- amorphous ternary oxide containing gallium and zinc in a mole ratio of 1 to 5, Zn atom (neighbours O at 1.89, 1.98, 1.99 and 2.14 Å; H at 1.71 Å; nearest metal Zn at 2.77 Å; 1.71 Å from the defect) at interstitial H (charge 0; as H on metal; nearest metals Zn at 1.7 Å, Zn at 1.7 Å, Zn at 2.4 Å, Ga at 3.0 Å and Ga at 3.3 Å): LAK on r²SCAN geometries (remark: a learned potential made the glass; this form is never the stable one in HSE06) atomic s spin population ρs in the PAW sphere -0.011 electrons, p-projected spin density integrated over the atomic PAW sphere -0.012 electrons, d-projected spin population within the atomic PAW sphere 0.108 electrons
- 4H-SiC in P63mc, Ni at the Si position, 4H polytype, charge -1, spin 3/2, on the hexagonal site of Si, about C3v symmetry, nucleus: C with 4 Si at 1.88 to 1.90 Å, 4.77 Å from the atom with the most spin, mean of 3 alike: r²SCAN on HSE06 geometries (remark: in a test radical the isotropic part was over 25% off the all-electron value) isotropic ¹³C hyperfine coupling constant 3.00 MHz, ¹³C anisotropic hyperfine parameter b (A∥ = a + 2b) 0.58 MHz